compound & symmetry & system & functional & remark & result \\
\hline
Si2ON2 & Cmc2_1, #36 & Ti_i & r2SCAN with HSE06 band edges & a lower state may be missing; an unsure finite-size correction & zero phonon line (hole capture at charge +1) 3.66 eV; relaxation energy (hole capture at charge +1) 0.78 eV; mean phonon energy (hole capture at charge +1) 79 meV; lower bound on the Huang Rhys factor (hole capture at charge +1) 9.8; classical barrier to nonradiative capture (hole capture at charge +1) 2.68 eV; emission width at 300 K (hole capture at charge +1) 0.61 eV \\
2H-MoS2 & P6_3/mmc, #194 & H_S & r2SCAN+rVV10 with HSE06 band edges & this method missed its lab check on levels & zero phonon line (hole capture at charge -1) 0.84 eV; relaxation energy (hole capture at charge -1) 0.10 eV; mean phonon energy (hole capture at charge -1) 35 meV; lower bound on the Huang Rhys factor (hole capture at charge -1) 2.9; classical barrier to nonradiative capture (hole capture at charge -1) 1.39 eV; emission width at 300 K (hole capture at charge -1) 0.18 eV \\
hexagonal BN & - & Co_B & DD-RSH-CAM & this method missed its lab check on levels & zero phonon line (electron capture at charge 0) 3.52 eV; relaxation energy (electron capture at charge 0) 0.47 eV; mean phonon energy (electron capture at charge 0) 142 meV; lower bound on the Huang Rhys factor (electron capture at charge 0) 3.3; classical barrier to nonradiative capture (electron capture at charge 0) 5.03 eV; emission peak if radiative (electron capture at charge 0) 3.06 eV \\
β-Si3N4 & P6_3/m, #176 & Ca_Si & DD-RSH-CAM & - & zero phonon line (electron capture at charge -1) 4.45 eV; relaxation energy (electron capture at charge -1) 1.62 eV; emission peak if radiative (electron capture at charge -1) 2.83 eV; emission width at 300 K (electron capture at charge -1) 0.89 eV \\
zinc-blende GaAs & F-43m & Ti on Ga's site & HSE06 & this method missed its lab check on levels & zero phonon line (electron capture at charge +1) 1.09 eV; relaxation energy (electron capture at charge +1) 0.13 eV; mean phonon energy (electron capture at charge +1) 28 meV; lower bound on the Huang Rhys factor (electron capture at charge +1) 4.7; classical barrier to nonradiative capture (electron capture at charge +1) 1.69 eV; emission peak if radiative (electron capture at charge +1) 0.95 eV \\
zinc-blende AlAs & F-43m & Ni on Al's site & r2SCAN with HSE06 band edges & this method missed its lab check on levels & zero phonon line (electron capture at charge 0) 1.22 eV; relaxation energy (electron capture at charge 0) 0.21 eV; mean phonon energy (electron capture at charge 0) 34 meV; lower bound on the Huang Rhys factor (electron capture at charge 0) 6.2; classical barrier to nonradiative capture (electron capture at charge 0) 1.19 eV; emission width at 300 K (electron capture at charge 0) 0.26 eV \\
Pb2ZrTiO6 & R3m & Mo on Zr's site & r2SCAN with HSE06 band edges & a charge may not be stable & zero phonon line (hole capture at charge +1) 2.43 eV; relaxation energy (hole capture at charge +1) 1.02 eV; mean phonon energy (hole capture at charge +1) 65 meV; classical barrier to nonradiative capture (hole capture at charge +1) 0.49 eV; emission width at 300 K (hole capture at charge +1) 0.66 eV \\
3C-SiC & - & vanadium substitutional on Si & DD-RSH-CAM & a lower state may be missing; this method missed its lab check on levels & zero phonon line (hole capture at charge 0) 1.10 eV; relaxation energy (hole capture at charge 0) 0.36 eV; mean phonon energy (hole capture at charge 0) 92 meV; lower bound on the Huang Rhys factor (hole capture at charge 0) 3.9; classical barrier to nonradiative capture (hole capture at charge 0) 0.38 eV; emission peak if radiative (hole capture at charge 0) 0.74 eV \\
AlSb & - & Cr_i & r2SCAN+rVV10 with HSE06 band edges & a lower state may be missing; the guest may have taken a host atom's site & zero phonon line (hole capture at charge -1) 1.52 eV; relaxation energy (hole capture at charge -1) 0.40 eV; emission width at 300 K (hole capture at charge -1) 0.34 eV \\
zinc blende Ge0.5Si0.5 & - & Mn_Ge & HSE06 & this method missed its lab check on levels & zero phonon line (electron capture at charge 0) 0.64 eV \\
ferroelectric orthorhombic HfO2 & - & K_Hf & r2SCAN with HSE06 band edges + a polaron self-interaction correction & a charge may not be stable & zero phonon line (electron capture at charge -2) 4.30 eV; relaxation energy (electron capture at charge -2) 1.44 eV; mean phonon energy (electron capture at charge -2) 62 meV; lower bound on the Huang Rhys factor (electron capture at charge -2) 23.4; classical barrier to nonradiative capture (electron capture at charge -2) 1.41 eV; emission width at 300 K (electron capture at charge -2) 0.77 eV \\
ZnInGaO4 & R3m, #160 & Cr_i & HSE06 & a lower state may be missing; the guest may have taken a host atom's site; this method missed its lab check on levels & zero phonon line (electron capture at charge +4) 2.20 eV; relaxation energy (electron capture at charge +4) 1.47 eV \\
GaN & - & Ru_Ga & DD-RSH-CAM & a lower state may be missing; a charge may not be stable & zero phonon line (hole capture at charge 0) 2.77 eV; relaxation energy (hole capture at charge 0) 0.66 eV; mean phonon energy (hole capture at charge 0) 75 meV; lower bound on the Huang Rhys factor (hole capture at charge 0) 8.8; classical barrier to nonradiative capture (hole capture at charge 0) 1.68 eV; emission peak if radiative (hole capture at charge 0) 2.11 eV \\
wurtzite BeO & P63mc & F on O's site & r2SCAN with HSE06 band edges & the carriers may be the host's own; this method missed its lab check on levels & zero phonon line (hole capture at charge -1) 7.56 eV; relaxation energy (hole capture at charge -1) 2.53 eV; mean phonon energy (hole capture at charge -1) 92 meV; lower bound on the Huang Rhys factor (hole capture at charge -1) 27.6; classical barrier to nonradiative capture (hole capture at charge -1) 2.50 eV; emission width at 300 K (hole capture at charge -1) 1.17 eV \\
HfZrO4 & P-1 & Zn on Zr's site, an ordered alloy & r2SCAN with HSE06 band edges + a polaron self-interaction correction & a charge may not be stable & zero phonon line (electron capture at charge -1) 4.10 eV; relaxation energy (electron capture at charge -1) 1.22 eV; mean phonon energy (electron capture at charge -1) 48 meV; lower bound on the Huang Rhys factor (electron capture at charge -1) 25.5; classical barrier to nonradiative capture (electron capture at charge -1) 1.69 eV; emission width at 300 K (electron capture at charge -1) 0.67 eV \\
ceria (CeO2) & - & W_Ce & DD-RSH-CAM & - & zero phonon line (hole capture at charge +1) 3.51 eV; relaxation energy (hole capture at charge +1) 1.08 eV; mean phonon energy (hole capture at charge +1) 64 meV; lower bound on the Huang Rhys factor (hole capture at charge +1) 16.9; classical barrier to nonradiative capture (hole capture at charge +1) 1.36 eV; emission peak if radiative (hole capture at charge +1) 2.43 eV \\
wurtzite CdS & P6_3mc, #186 & Ni_i & HSE06 & a lower state may be missing; this method missed its lab check on levels & zero phonon line (electron capture at charge +2) 1.79 eV; relaxation energy (electron capture at charge +2) 0.51 eV; mean phonon energy (electron capture at charge +2) 24 meV; lower bound on the Huang Rhys factor (electron capture at charge +2) 21.2; classical barrier to nonradiative capture (electron capture at charge +2) 0.81 eV; emission peak if radiative (electron capture at charge +2) 1.29 eV \\
2H-WSe2 & P6_3/mmc, #194 & Bi_W & r2SCAN+rVV10 with HSE06 band edges & a lower state may be missing; this method missed its lab check on levels & zero phonon line (electron capture at charge 0) 0.96 eV; relaxation energy (electron capture at charge 0) 0.03 eV; emission width at 300 K (electron capture at charge 0) 0.09 eV \\
cubic diamond (C) & - & Be_C & HSE06 & - & zero phonon line (electron capture at charge -1) 3.15 eV; relaxation energy (electron capture at charge -1) 0.30 eV; mean phonon energy (electron capture at charge -1) 136 meV; lower bound on the Huang Rhys factor (electron capture at charge -1) 2.2; classical barrier to nonradiative capture (electron capture at charge -1) 6.89 eV; emission peak if radiative (electron capture at charge -1) 2.85 eV \\
A-type La2O3 & - & Mo_La & HSE06 & - & zero phonon line (electron capture at charge +3) 2.93 eV; relaxation energy (electron capture at charge +3) 1.14 eV; mean phonon energy (electron capture at charge +3) 78 meV; lower bound on the Huang Rhys factor (electron capture at charge +3) 14.5; classical barrier to nonradiative capture (electron capture at charge +3) 0.70 eV; emission peak if radiative (electron capture at charge +3) 1.79 eV \\
3R-InSe & - & B_Se, on the 3a site with 3 In neighbours at a mean 2.65 Å & r2SCAN+rVV10 with HSE06 band edges & - & zero phonon line (electron capture at charge 0) 0.77 eV; relaxation energy (electron capture at charge 0) 0.28 eV; mean phonon energy (electron capture at charge 0) 25 meV; lower bound on the Huang Rhys factor (electron capture at charge 0) 11.3; classical barrier to nonradiative capture (electron capture at charge 0) 0.22 eV; emission width at 300 K (electron capture at charge 0) 0.29 eV \\
t-Te & - & B_i & HSE06 & an unsure finite-size correction; a lower state may be missing; a charge may not be stable; this method missed its lab check on levels & zero phonon line (hole capture at charge -1) 0.42 eV \\
ferroelectric orthorhombic ZrO2 & - & Pt_Zr & DD-RSH-CAM & a charge may not be stable & zero phonon line (hole capture at charge -1) 3.42 eV; relaxation energy (hole capture at charge -1) 1.77 eV; mean phonon energy (hole capture at charge -1) 49 meV; lower bound on the Huang Rhys factor (hole capture at charge -1) 36.1; classical barrier to nonradiative capture (hole capture at charge -1) 0.39 eV; emission peak if radiative (hole capture at charge -1) 1.65 eV \\
ordered Sc0.125Al0.875N & Cm, #8 & B_i, an ordered alloy & DD-RSH-CAM & a lower state may be missing; this method missed its lab check on levels & zero phonon line (hole capture at charge +2) 3.06 eV; relaxation energy (hole capture at charge +2) 1.19 eV; mean phonon energy (hole capture at charge +2) 93 meV; lower bound on the Huang Rhys factor (hole capture at charge +2) 12.8; classical barrier to nonradiative capture (hole capture at charge +2) 0.73 eV; emission peak if radiative (hole capture at charge +2) 1.86 eV \\